Simulation summary

m-HfO₂, hafnium–oxygen divacancy (VHf–VO), charge -1, spin 1/2, on the O site with 3 Hf at a mean 2.08 Å, about C1 symmetry, nucleus: Hf with 7 O at 2.05 to 2.23 Å, 2.19 Å from the atom with the most spin by DFT-HSE06 (remark: this charge is never the stable one; the isotropic part lacks core polarization) -> ¹⁷⁷Hf A-tensor eigenvalue of smallest magnitude -18.8 MHz, intermediate-magnitude principal value of the ¹⁷⁷Hf hyperfine tensor -19.0 MHz, ¹⁷⁷Hf principal hyperfine coupling constant (largest in magnitude) -19.6 MHz
O interstitial in 1:4:1 (In:Ga:Zn) amorphous In-Ga-Zn oxide, at a site where it rests at charge 0 as a peroxide ion, with O bonded to Ga at 1.95 Å, Ga at 2.09 Å, and O bonded to Ga at 1.92 Å, Ga at 1.96 Å, Fermi level at the conduction band minimum, against ½O2 by DFT-HSE06 (remark: a learned potential made the glass; not checked against measurements, and a related check on crystals missed; one site in one model) -> formation energy of the defect in the 0 charge state 1.37 eV, formation energy of the defect in the -2 charge state -1.63 eV
gas-phase reaction Ta(OMe)5 + SiH4 → TaH(OMe)4 + SiH3(OMe) by CCSD(T)//PBE0-D3(BJ) (remark: not checked against measurements; the saddle lies below the separated products) -> one-step barrier height in enthalpy at 298 K with respect to the free reactants 27.3 kJ/mol
amorphous In-Ga-Zn oxide (In:Ga:Zn = 10:1:1), In atom (bonded to 5 O; 3.41 Å from the defect) at an O vacancy (charge 0; the missing O was bonded to 4 In; nearest metals In at 1.9 Å, In at 2.1 Å, In at 2.3 Å, In at 2.3 Å and In at 3.4 Å) by LAK on r²SCAN geometries (remark: such values missed their lab check, which had only other elements; a learned potential made the glass; the sign means little, as η is near 1) -> C_Q(¹¹⁵In) 165 MHz
intermetallic K₃Au₅In in No. 74, r2SCAN structure, axes a < c < b by r²SCAN + SOC + Boltzmann transport with a constant mean free path (remark: the same calculation in r2SCAN missed its lab check) -> ordinary Hall coefficient for B ∥ a and ω_cτ ≪ 1 at 295 K (R_H < 0 for electrons) -19.3 ×10⁻¹⁰ m³/C, normal Hall coefficient at 295 K (low field along b, negative for n-type conduction) -20.5 ×10⁻¹⁰ m³/C, normal Hall coefficient at 295 K in a weak magnetic field parallel to c (negative for n-type conduction) -9.28 ×10⁻¹⁰ m³/C, direction-averaged initial slope dρ_H/dB of the ordinary Hall resistivity at 295 K (negative if electron-like) -16.4 ×10⁻¹⁰ m³/C
Mo(H₂O)(NH₂) bound to the (001) face of β-Mo₂N terminated by both molybdenum and nitrogen by rev-vdW-DF2 -> minimum Mo(ads)-Mo(surf) bond distance 2.26 Å, d(N_ads–Mo_surf), shortest 2.15 Å, d(Mo–N) in the adsorbate 2.09 Å, d(N–H) in the adsorbate 1.03 Å, d(Mo–O) in the adsorbate 2.22 Å, length of the longest O-H bond within the adsorbed species 0.99 Å
adsorbed Ta(CH₃O)₂ species on the N-terminated (101̄1) facet of ε-phase TaN by rev-vdW-DF2 (remark: this method missed its lab check) -> ΔE_form (ref. Ta(s), CH₄(g), H₂O(g), H₂(g)) -1.17 eV
T-phase (P4mm) PbTiO₃ (001) layer between two grounded Pt (001) contacts, 16 cation planes thick, ending in TiO2 below and PbO above, fcc Pt strained to fit the film, abrupt single-domain model, polarized away from the top interface by TASK on r²SCAN+rVV10 geometries (remark: the same calculation in HSE06 missed its lab check; a band edge is near the Fermi level in r2SCAN+rVV10, so carriers may spill into the film) -> electron injection barrier at the electrode from which the polarization points away 1.45 eV, n-type SBH (polarization into the interface) 0.22 eV, hole barrier Φ_h at the interface with negative bound polarization charge 1.05 eV, E_F − E_V at the interface that the polarisation points towards 2.28 eV